DFT results

## HfF<sub>4</sub>(100), reaction Hf* + F* + CH3SH(g) → Hf(SCH3)* + HF(g) at a top Hf atom (originally bonded to 6 F), 1.52 nm² surface cell
HSE06-D3(BJ)//r2SCAN+rVV10 results
remark: not checked against measurements
reaction energy of the ligand uptake step: 0.42 eV

## amorphous HfO<sub>2</sub> film surface carrying 6.7 fluorine atoms per nm², reaction Hf(acac)3* + F* + Sn(acac)2(g) → Hf(acac)4* + SnF(acac)(g) at a top Hf atom (originally bonded to 5 F and 1 O), 1.19 nm² surface cell
HSE06-D3(BJ)//r2SCAN+rVV10 results
remark: not checked against measurements; a state may be metastable; crowded by its periodic images; one patch of a glass that a learned potential made; the surface is metastable, as it has a lower form
reaction energy of the ligand uptake step: -0.07 eV

## (11-20) face of alpha-AlF<sub>3</sub>, reaction Al* + F* + HCl(g) → AlCl* + HF(g) at a top Al atom (originally bonded to 5 F), 1.39 nm² surface cell
HSE06-D3(BJ)//r2SCAN+rVV10 results
remark: not checked against measurements
reaction energy of the ligand uptake step: 0.18 eV

## SnF<sub>4</sub>(001), reaction Sn* + F* + SiCl4(g) → SnCl* + SiFCl3(g) at a top Sn atom (originally bonded to 6 F), 1.65 nm² surface cell
r2SCAN+rVV10 results
remark: not checked against measurements
reaction energy of the ligand uptake step: -0.84 eV

## fluorinated α-Al2O3(0001), with 15.3 F per nm², reaction AlCl* + F* + SiCl4(g) → AlCl2* + SiFCl3(g) at a top Al atom (originally bonded to 3 O and 3 F), 1.37 nm² cell
r2SCAN+rVV10 results
remark: not checked against measurements; a state may be metastable
reaction energy of the ligand uptake step: 0.80 eV

## surface-fluorinated monoclinic ZrO<sub>2</sub>(-111) (F coverage: 18.0 atoms/nm²), reaction Zr(hfac)3* + F* + Hhfac(g) → Zr(hfac)4* + HF(g) at a top Zr atom (originally bonded to already come out onto the surface, 6.4 Å from its site, and has 6 F), reconstructed surface, 1.33 nm² cell
rev-vdW-DF2//r2SCAN+rVV10 results
remark: not checked against measurements; crowded by its periodic images; the surface has many rebuilt forms, and lower ones may exist; the surface is metastable, as it has a lower form
reaction energy of the ligand uptake step: 0.91 eV

## YF<sub>3</sub>(010), reaction Y* + NH3(g) → Y(NH3)* at a top Y atom (originally bonded to 8 F), 1.66 nm² surface cell
ωB97M-V//r2SCAN+rVV10 results
remark: not checked against measurements
reaction energy of the ligand uptake step: -1.11 eV

## CuCl<sub>2</sub>(001), reaction CuBr* + Cl* + HBr(g) → CuBr2* + HCl(g) at a top Cu atom (originally bonded to 4 Cl), 1.67 nm² surface cell
rev-vdW-DF2//r2SCAN+rVV10 results
remark: not checked against measurements; a lower magnetic state may exist; its electronic state is in doubt
reaction energy of the ligand uptake step: -0.15 eV

## Ir(111) with an adatom, reaction Ir(acac)* + Hacac(g) → Ir(acac)2* + 0.5 H2(g) at the added Ir atom (originally bonded to 3 Ir), 1.59 nm² surface cell
rev-vdW-DF2//r2SCAN+rVV10 results
remark: not checked against measurements
reaction energy of the ligand uptake step: -0.97 eV

## LiF(100), reaction Li* + F* + Si(CH3)3(OCH3)(g) → Li(OCH3)* + SiF(CH3)3(g) at a top Li atom (originally bonded to 5 F), 1.18 nm² cell
r2SCAN+rVV10 results
remark: not checked against measurements
reaction energy of the ligand uptake step: 0.47 eV

## bare (110) surface of rutile SnO<sub>2</sub>, reaction Sn* + HCOOH(g) → Sn(HCOO)* + H* (on O) at a top Sn atom (originally bonded to 5 O), 1.29 nm² surface cell
HSE06-D3(BJ)//r2SCAN+rVV10 results
remark: not checked against measurements; sensitive to the slab's thickness
reaction energy of the ligand uptake step: -2.96 eV

## MgCl<sub>2</sub>(10-14), reaction Mg* + Cl* + H2O(g) → Mg(OH)* + HCl(g) at a top Mg atom (originally bonded to 5 Cl), 1.56 nm² surface cell
ωB97M-V//r2SCAN+rVV10 results
remark: not checked against measurements
reaction energy of the ligand uptake step: 0.03 eV